First-principles data

Formula  Space group  Theory  Bulk elastic modulus [GPa]
ordered SrTe0.25Se0.75  Pm-3m, #221  PBEsol  42